crystal, symmetry, system, theory, remark, result
YGaAl6N8, P-42m, "neutral Cu interstitial, 32-atom cell", mBEEF, doubtful, total spin moment per cell 0.406 Bohr magnetons; maximum site-projected spin moment 0.045 Bohr magnetons
CaOBr, No. 12, -, DFT (LDA), -, calculated direct band gap 2.894 eV
CsKIn2I4, No. 10, "neutral In vacancy (site 1 of 2), 32 atoms per supercell", N12, -, total spin moment per cell 0.932 Bohr magnetons; maximum site-projected spin moment 0.053 Bohr magnetons
FeCoPd4Ni5, No. 8, -, optPBE-vdW, -, net spin moment 0.83 μB per atom
LaCoBC, P4/nmm, "(001) surface, 7.7 Å film", vdW-DF-cx, doubtful: it includes the strain energy of another functional's geometry, surface formation energy 1.16 J m-2
Zr2FeAl3, No. 166, "Hf at the Zr position, site fraction 1/8", DFT-r2SCAN, -, lattice constant a 5.270 angstrom; unit-cell edge length c 12.66 angstrom; average distance from the impurity site to the 16 nearest atoms 3.098 angstrom; ΔV/V (per-atom volumes) -0.420 %
ScCu5Sn2, No. 123, "neutral Cu vacancy (13-fold site), 32-site supercell, all Δμ = 0 relative to the elemental phases", PET-OMAD-S (machine-learned potential), -, formation energy E_f -0.01 eV
Bi2O2BrI, No. 99, "free-standing 2D crystal, N = 2 layers", DFT-r2SCAN, -, CBM effective mass 0.23 m₀
Sr2Ir2Si, No. 15, "(010) surface, 9.2-Å-thick slab", DFT-r2SCAN, -, surface formation energy 1.17 J m-2
Cs2HfF4Cl2, No. 12, "S at the Cl position, site fraction 1/8", DFT-HSE06, -, calculated widest band gap in the vicinity of the Fermi level 3.726 eV; calculated E_gap (HOMO-LUMO) 2.042 eV; total spin moment per cell 1 Bohr magnetons; maximum site-projected spin moment 0.720 Bohr magnetons
MnCoZn2, P4mm, "neutral Zn-on-Mn antisite, 32-atom cell", DFT-PBEsol, doubtful: it relaxed to a cell whose proportions differ from the given one's by over 8%, electronic density of states near the Fermi level (within about 0.4 eV) 0.620 states/eV per atom; spin polarisation in the vicinity of the Fermi level 5.05 %; total spin moment per cell 2.371 Bohr magnetons; maximum site-projected spin moment 2.066 Bohr magnetons
LaMn4Al8, No. 12, "Ge at the Al position (10-fold site), site fraction 1/16", DFT-r2SCAN, not the ground state, substitutional energy 0.27 eV